DFT results

SiH3(NEt2) adsorbed on bare Si(100), with buckled dimers (p(2×2)), undissociated, 0.85 molecules/nm² | rev-vdW-DF2//r2SCAN+rVV10 (remark: the same calculation in r2SCAN+rVV10 missed its lab check; at best metastable, as a reacted form is lower in r2SCAN+rVV10) | adsorption energy (negative if bound) -1.58 eV
surface reaction RhCl3* → RhCl2* + Cl* on the Si-terminated MnP-type RhSi(011) surface (axes b < a < c) | rev-vdW-DF2 (remark: this method missed its lab check; the barrier may be too low, as DFT didn't follow the whole path; it probably has a faster way to split) | activation barrier from the adsorbed reactant 0.38 eV | energy of the transition state relative to the gas-phase reactant -4.41 eV
reduced-density amorphous InGaZnO4 (ρ = 5.53 g cm⁻³), O atom (bonded to 3 In and 1 Zn; 3.28 Å from the defect) at interstitial H (charge +1; as a hydroxyl; nearest metals Zn at 2.5 Å, In at 2.6 Å, In at 2.6 Å, In at 2.7 Å and Ga at 2.9 Å) | HSE06 on r2SCAN geometries (remark: such values missed their lab check; a learned potential made the glass) | quadrupole coupling C_Q of ¹⁷O 3.78 MHz
clean β-Si3N4(0001) with an adsorbed O atom, adsorbate density 0.67 nm^-2 | r2SCAN+rVV10 (remark: the surface is metastable, as it has a lower form; a bond of the surface opens) | shortest bond from adsorbate O to surface Si 1.66 Å